Crystal  Symmetry  Case  Method  Remark  Result
ordered NiS0.5Se0.5  R-3m, No. 166  -  r²SCAN  -  electronic density of states near the Fermi level (within about 0.4 eV) 0.679 states/eV per atom
Nb3CN2  C2/m, No. 12  +3.6% axial strain in the [001] direction  GGA-PBE  -  electronic density of states near the Fermi level (within about 0.4 eV) 0.405 states/eV per atom; energy relative to the unstrained structure 15.19 meV/atom; uniaxial stress (tension positive) 11.93 GPa
Fe2BaS3  Cmcm, No. 63  under +4.5% shear between [100] and [001]  AM05  -  electronic density of states near the Fermi level (within about 0.4 eV) 0.627 states/eV per atom
Nb2ZrPb3O9  Cm, No. 8  -  GGA-PBEsol  -  electronic density of states near the Fermi level (within about 0.4 eV) 0.304 states/eV per atom
ordered NiGe0.25Si0.75  Cmc21, No. 36  -  r²SCAN  -  electronic density of states near the Fermi level (within about 0.4 eV) 0.258 states/eV per atom
ZnSnCuO3  P4mm, No. 99  -  LDA+U  doubtful  electronic density of states near the Fermi level (within about 0.4 eV) 0.257 states/eV per atom
AgIr8La3  R3m, No. 160  -0.75% (0001) biaxial strain  GGA-PBE  -  electronic density of states near the Fermi level (within about 0.4 eV) 0.749 states/eV per atom
manganous oxide  I-4m2, No. 119  +0.75% (001) biaxial strain  DFT-LDA  doubtful: the average over energy may be far from the value at the Fermi level itself, and can even change the other way  electronic density of states near the Fermi level (within about 0.4 eV) 0.103 states/eV per atom